DFT results

Crystal  Symmetry  Theory  Bulk modulus B_0 [GPa]
CsBH4  F-43m  r²SCAN  12